Computed values

We ran OFR2 on ordered VW0.5Mo0.5 (Fm-3m, cubic) and found that its average DOS within approximately ±0.2 eV of the Fermi level is 0.786 states/eV per atom and its mean Fermi speed is 5.807 10⁵ m/s.
When HfSnS4 (P3m1, trigonal) (+1.5% equibiaxial strain in (0001), other strain components zero) is calculated with MACE-MPA-0+D3(BJ) (machine-learned potential), the strain energy is 5.600 meV/atom and the mean biaxial stress (tension positive) is 2.626 GPa.
We ran B1WC on CsRbThBaS4 (P2/m) and found that its calculated minimum direct energy gap is 3.180 eV.
When Nb3Au2 (I4/mmm, tetragonal) (biaxially strained by -1.2% in the (001) plane) is calculated with MACE-MPA-0 (machine-learned potential), the lowest zone-center optical phonon frequency (negative if imaginary) is 92.00 cm⁻¹.
We ran MS1 on RaCaPd2O6 (P3m1) and found that its hole effective mass (harmonic mean over directions) is 2.842 m_0.
When Cs2AgRhCl6 (P-3m1) (+2% biaxial strain in the (10-10) plane, other dimensions held) is calculated with r2SCAN, the lowest zone-center optical phonon frequency (negative if imaginary) is 40.32 cm⁻¹, the orientationally averaged electronic relative permittivity εr,∞ is 3.023 and the polarization-averaged long-wavelength refractive index is 1.739.
We ran PBEsol on BaMnCoP2 (I-4m2, tetragonal) (remark: without LO-TO splitting) and found that its highest-frequency Γ mode without LO–TO splitting is 435 cm⁻¹.
We ran PET-OMat-S (machine-learned potential) on K3Na6AsP2 (Immm, orthorhombic) and found that its formation energy per atom is -0.30 eV per atom.
When Rb2K3AuO2Te (Pmm2, orthorhombic) is calculated with SevenNet-0 (machine-learned potential), the formation energy per atom is -1.09 eV per atom.
We ran HSE06 on CrSi2 (P4/mmm, tetragonal) (remark: not the ground state) and found that its formation energy per atom is -0.01 eV per atom. As measured, CrSi2 (P6222) has a formation enthalpy of -23.1 kcal/mol, or -0.334 eV/atom (298 K).
We ran PBEsol on Ca2Zn4B4ON (Cmmm, orthorhombic) and found that its bulk elastic modulus is 119 GPa.
When KAg3ZrSe4 (P-43m, cubic) is calculated with r2SCAN+D3(BJ)-ATM, the static dielectric constant is 6.1.